First-principles data

* crystalline Ti3Pt in contact with a-HfO2, with 2 O/nm² at the interface: DFT-r2SCAN (remark: a learned potential made the glass) work function of the separated electrode 3.891 eV, work of separation with slabs frozen at the interface geometry 4.227 J m⁻²